| compound | system | theory | remark | binding energy (positive if bound) relative to interstitial F 5.0 Å into the amorphous InGaZnO4 (Fermi level at the VBM of amorphous InGaZnO4) [eV] | binding energy (positive if bound) relative to interstitial F 5.0 Å into the amorphous InGaZnO4 (Fermi level at mid-gap of amorphous InGaZnO4) [eV] | binding energy (positive if bound) relative to interstitial F 5.0 Å into the amorphous InGaZnO4 (Fermi level at the CBM of amorphous InGaZnO4) [eV] |
|---|---|---|---|---|---|---|
| defect complex of W_Ga and F near the interface of amorphous HfO$_2$ on amorphous InGaZnO$_4$ | at a depth of 1.4 Å in amorphous InGaZnO$_4$ from interface 1 | r2SCAN meta-GGA | one site in one model; includes a wider rearrangement of the stack; not checked against measurements | -0.01 | -0.01 | -0.01 |